Simulation summary

| compound | symmetry | system | method | remark | result |
|---|---|---|---|---|---|
| ZnAl2Se4 | I-4 | -3% uniaxial strain along [001], other dimensions held | PET-OMat-S (machine-learned potential) | without LO-TO splitting | top optical phonon 365 cm⁻¹ |
| Zr2TiN3 | P-3m1 | - | rev-vdW-DF2 | - | density of states within about 0.2 eV of the Fermi level 0.345 states/eV per atom |